First-principles data

compound	symmetry	case	functional	remark	result
In-doped wurtzite AlN with In on 8.33% of cation sites	-	stress-free, one quasi-random Al44In4N48 cell	HSE06	the same calculation in r2SCAN+rVV10 missed its lab check	kt² 6.4 %
non-crystalline SiO2 with 4.1 surface OH groups per square nanometer	-	MoOF4 adsorbed on a full inhibitor layer of acetic acid (bound by AcOH + OH* → C2H3O2* + H2O; 3.4 per nm²), less one molecule per cell,, 1.45 nm² cell, gas at 10 Pa	transition-state theory on ωB97M-V//r2SCAN+rVV10	not checked against measurements; one patch of a glass that a learned potential made; the slab has a lower form; with estimated vibrations	log10 θ_eq of the intact molecule at 400 °C, neglecting reactions -5.9
HfO2	Pca21	C on O's site next to Ti on Hf's site, in its lowest form at each charge	HSE06	the pair may not be bound; not checked against measurements	V_rel (q = -3, E_F = VBM) 10.8 Å³; relaxation volume in charge state -3 with the Fermi level at the conduction band minimum 6.6 Å³
wurtzite BeO	P63mc	Sb on Be's site, charge +1, no free-carrier scattering, 1e20 defects/cm³	PBEsol (partly with r2SCAN force constants) + T-matrix and Boltzmann transport	the same calculation in r2SCAN missed its lab check on dopants that give free carriers; the defect's scattering is probably a little low	in-plane (⊥ c) lattice thermal conductivity at 300 K 111 W/(m·K); c-axis lattice thermal conductivity κ_L at 300 K 122 W/(m·K)
Si-substituted ZrO2 with the tetragonal P42/nmc structure and an Si cation fraction of 18.8%	-	stress-free, one quasi-random Zr26Si6O64 cell	HSE06 on r2SCAN+rVV10 geometries	the same calculation in r2SCAN+rVV10 missed its lab check; the monoclinic phase is strongly distorted; a more distorted form of the stress-free monoclinic phase is lower; the tetragonal cell is distorted, and is tetragonal only on average	energy relative to the m-phase -48.0 meV per formula unit
hydrogenated amorphous silicon nitride (SiN:H) with 20% H (modelled as Si44N62H26)	-	one Ne atom, at one cell's bottleneck, in a ring of 9 Si and 9 N atoms, centred 1.67 Å from the nearest atom of the undisturbed glass, closest contact Ne to H 2.04 Å, at the transition state	r2SCAN+rVV10	the glass is a bond-switching model	highest harmonic frequency of the guest (host atoms fixed) 290 cm⁻¹; 2nd highest harmonic frequency from the guest-only partial Hessian 160 cm⁻¹
boron–osmium neutral-atom pair in isolation	-	lowest electronic state found, relative to the separate atoms	scalar-relativistic LDA	not checked against measurements; lacks spin-orbit coupling, which matters here	interaction energy at a separation of 1.3 Å 1.465 eV; interaction energy at a separation of 1.4 Å -2.279 eV; interaction energy at a separation of 1.5 Å -4.484 eV
HfF4(100) plus one HfF4 unit	-	reaction Hf* + F* + Sn(acac)2(g) → Hf(acac)* + SnF(acac)(g) at the added Hf atom (originally bonded to 6 F), 1.52 nm² cell	RPBE//r2SCAN+rVV10	not checked against measurements	ligand uptake energy (negative = exothermic) -1.08 eV
AlN (aluminum nitride)	-	Y atom occupying an Al lattice site	DD-RSH-CAM	-	upper limit of the stable charge-state range 1 e; lowest stable charge state 0.00 e
Mo(HCl)(NH)Cl bound to the (001) face of β-Mo2N terminated by both molybdenum and nitrogen	-	-	r2SCAN+rVV10//rev-vdW-DF2	the same calculation in rev-vdW-DF2 missed its lab check; some starts fell apart, so it may be short-lived	energy of formation from Mo(s), HCl(g), NH3(g) and H2(g) -2.29 eV
the reaction RhCp(CO)2* → Rh(cyclo[CCHCHCHCH])(CO)2* + H* on Rh(111) precovered with 5.1 H per nm²	-	1.57 nm² cell	rev-vdW-DF2	this method missed its lab check on clean surfaces' barriers	activation energy from the adsorbed reactant 0.60 eV; transition-state energy referenced to the vapor-phase reactant -2.53 eV; ΔΔE_TS (covered − clean, each vs. gas phase) 0.11 eV
cubic boron arsenide	-	B vacancy, net spin 2 μB at charge -1 and 1 μB at charge -2	r2SCAN	the spin is unsure; the carrier changes its orbital on the way; such barriers missed their lab check, and real ones can be far lower	Marcus-theory energy barrier to electron capture, initial charge -1 0.51 eV
amorphous In-Ga-Zn-O (In:Ga:Zn = 1:3:6)	-	Zn atom (bonded to 4 O; 2.76 Å from the defect) at interstitial H (charge -1; as H on metal; nearest metals Zn at 1.6 Å, Zn at 1.7 Å, Ga at 2.3 Å, Zn at 2.8 Å and In at 3.1 Å)	HSE06 on r2SCAN geometries	such values missed their lab check; a learned potential made the glass; usually not the lowest form at this charge	⁶⁷Zn quadrupolar coupling constant C_Q 24.6 MHz
amorphous Ga-Zn-O with Ga:Zn = 1:1	-	Zn atom (bonded to 5 O at 1.92 to 2.38 Å), defect-free, quenched sample 2	LAK on r2SCAN geometries	such values missed their lab check; a learned potential made the glass	⁶⁷Zn quadrupolar coupling constant C_Q -25.5 MHz
polar orthorhombic HfO2 (space group 29) with cation-site Ba at 3.12% and compensating O vacancies on 1.56% of the O sublattice	-	(001) film at 0% biaxial strain, one quasi-random Hf31BaO63 cell, uniform polarization reversal through the tetragonal structure	LDA	the same calculation in r2SCAN+rVV10 missed its lab check; the tetragonal structure is distorted; real films switch at far lower fields	theoretical intrinsic coercivity from the steepest slope of the polarization-reversal path, forward 16.1 MV/cm; E_c,int from the path's maximum slope, backward direction 8.2 MV/cm
gaseous MoBr2(CO)⁺	-	cation of: dibromo(carbonyl)molybdenum	ωB97M-V//ωB97X-D3(BJ)	-	lowest-energy spin multiplicity 4